Ta [Im-3m], diffusion of interstitial Ir / PBEsol on r2SCAN geometries (remark: the same calculation in r2SCAN missed its lab check) / energy of the highest transition state relative to the substitutional impurity: 4.91 eV
Nb [Im-3m], diffusion of interstitial Ag / r²SCAN (remark: this method missed its lab check) / energy of the highest transition state relative to the substitutional impurity: 3.79 eV